Computed values

otherwise passivated Si(110):H surface, reaction SiH2CH3* + H* → SiH2* + CH4(g) (elimination from an adsorbed fragment; the group's CH3 leaves with the other site's H) at two bonded surface atoms (Si-SiH2CH3 and Si-H), A_cell = 1.25 nm²
functional: transition-state theory on rev-vdW-DF2//r2SCAN+rVV10
remark: not checked against measurements
log10 of the rate constant of crossing the barrier in s⁻¹ (400 °C): -6.1
log10 of the rate constant of crossing the barrier in s⁻¹ (600 °C): -1.5
log10 of the rate constant of crossing the barrier in s⁻¹ (800 °C): 1.3
log10 of the rate constant of crossing the barrier in s⁻¹ (1000 °C): 3.3

SiC (F-43m), C substituting for Si at the (111) coherent twin boundary, rotation twin, q = 0
functional: r2SCAN
Bader charge of C (on the site nearest the fault plane): 0.08 e
distance from C to its nearest atom (on the site nearest the fault plane): 1.68 Å
Bader charge of C (far from the fault): 0.08 e
distance from C to its nearest atom (far from the fault): 1.676 Å
relaxation volume (far from the fault): -9.6 Å³

YAl3N4 (Cm), fluorine interstitial (F_i), chemically ordered alloy
functional: r2SCAN
remark: the spin is unsure; a lower state may be missing
unpaired electrons (charge -1): 0.0

TS for the gas-phase reaction of Si(CH3)3(OCH3) with cyclo[OSiH2OSiH2OSiH2OSiH2] to give Si(CH3)3(OSiH2OSiH2OSiH2OSiH2OCH3), singlet path; second reactant: a molecular model of a siloxane ring of four Si; surface modeled: silica
functional: ωB97X-D3(BJ)
magnitude of the imaginary frequency: 110 cm-1
total Hirshfeld charge on the first reactant's atoms: 0.14 e

gaseous ReO2(OH), name: hydroxodioxorhenium
functional: CCSD(T)//ωB97X-D3(BJ)
remark: not checked against measurements
vertical ionization energy: 9.59 eV
adiabatic ionization energy: 9.47 eV
vertical electron affinity: 1.10 eV
adiabatic electron affinity: 1.79 eV
anion vertical detachment energy: 2.31 eV

clean W(110) surface, reaction HfCp(NMe2)3 → Hf(C5H5)(NMe2)2* + NMe2* (HfCp(NMe2)3 = (cyclopentadienyl)tris(dimethylamido)hafnium) at a full inhibitor layer of butyl(dimethylamino)dimethylsilane (bound by SiMe2(nBu)(NMe2) → SiC8H20N* + ½ H2; 2.0 per nm²), less one molecule per cell,, at a gas pressure of 10 Pa, in a 1.48 nm² simulation cell
functional: transition-state theory on optB88-vdW//r2SCAN+rVV10
remark: not checked against measurements; from a constrained structure, not a true saddle; the top may be a constrained point on the way into the layer; with estimated vibrations
log10 of the rate constant of the reaction from the adsorbed state in s⁻¹ (250 °C): -2.0

amorphous Al2O3 with 7.2 OH per nm², MoO2Cl2 adsorbed on a full inhibitor layer of CF3COOH (bound by CF3COOH + OH* → C2O2F3* + H2O; 3.6 per nm²), less one molecule per cell,, 1.11 nm² cell
functional: optB88-vdW//r2SCAN+rVV10
remark: not checked against measurements; one patch of a glass that a learned potential made; the slab has a lower form
molecular adsorption energy (negative if bound): -1.16 eV

monoclinic HfO2, hydrogen interstitial adjacent to the hydrogen interstitial (H_i–H_i), spin-polarized, total moment 0 μB at charge state +2 and 1 μB at charge state +1
functional: DD-r2SCAN
remark: one charge is never the lowest (negative U); the pair isn't bound at some charges; from an extrapolated curve; such barriers missed their lab check, and real ones can be far lower
classical capture barrier from the configuration-coordinate curves (electron capture at charge +2): 0.00 eV
Marcus capture barrier (electron capture at charge +2): 0.01 eV

Ru_2 on the (101) surface of α-cristobalite SiO2 bearing 4.9 F atoms per nm², before reaction with the surface
functional: rev-vdW-DF2
remark: the same calculation in r2SCAN+rVV10 missed its lab check; rests on an intact structure that is metastable against reacting with the surface
energy of the heaped or upright form less the flat-lying form: 0.02 eV

decomposition of surface-bound CH3NH2 to surface-bound CH2NH2 and hydrogen adatom on Ru(10-15)
functional: RPBE//rev-vdW-DF2
remark: not checked against measurements
reaction energy (each species adsorbed separately): -0.27 eV

gas-phase ligand exchange between In(CH3)3 and SiH2Cl2 to form InH(CH3)2 and SiHCl2CH3
functional: transition-state theory with Eckart tunneling on CCSD(T)//ωB97X-D3(BJ)
remark: not checked against measurements; its basis overbinds saddles with such heavy atoms, so the barrier is probably too low
log10 of the rate constant in cm³ molecule⁻¹ s⁻¹ (100 °C, high-pressure limit): -27.4
log10 of the rate constant in cm³ molecule⁻¹ s⁻¹ (200 °C, high-pressure limit): -24.9
log10 of the rate constant in cm³ molecule⁻¹ s⁻¹ (300 °C, high-pressure limit): -23.3
log10 of the rate constant in cm³ molecule⁻¹ s⁻¹ (400 °C, high-pressure limit): -22.1

MoNBr* → MoBr* + N* on the Mo/N-terminated β-Mo2N(001) surface
functional: harmonic transition-state theory on rev-vdW-DF2
remark: this method missed its lab check on barriers; the surface itself rearranges
log10 of the forward rate constant in s⁻¹ (200 °C): 4.6
log10 of the forward rate constant in s⁻¹ (300 °C): 6.0
log10 of the forward rate constant in s⁻¹ (400 °C): 7.1
log10 of the backward rate constant in s⁻¹ (300 °C, per site at unit coverages): 9.4